DFT results

We ran r2SCAN+rVV10 on the reaction Si-O + CH3OH → Si-OCH3 + H-O of one molecule with one Si-O bond in amorphous La$_{2}$Si$_{2}$O$_{7}$ network (at one 1.66 Å bond picked as typical, with the attacked Si bonded to 4 O, and the leaving O to 2 Si at an angle of 118° to the bond) (remark: a learned potential made the glass; other bonds change too) and found that its ZPE correction to the energy of the reactant complex (relative to the isolated molecule and pristine glass) is 0.15 eV, its zero-point energy correction to the transition-state energy relative to the free gas and the empty glass is 0.04 eV and its zero-point contribution to the energy of reaction (referenced to the isolated molecule and pristine glass) is 0.12 eV.